According to DFT (r2SCAN), the Ta_Hf-Y_Hf associate in m-hafnium(IV) oxide (charge state 0) (remark: such values missed their lab check, which had only other elements) has an initial-state shift in Hf 4f core-electron binding energy (ΔCEBE) from its perfect-crystal value, for a single atom 3.1 Å from the defect center of -0.12 eV.